Simulation summary

* BaRh2In5 (Immm, orthorhombic): r²SCAN compression modulus 61 GPa
* HgSe (Pmmn, orthorhombic): r2SCAN+rVV10 density of states at the Fermi level 0.001 per eV per atom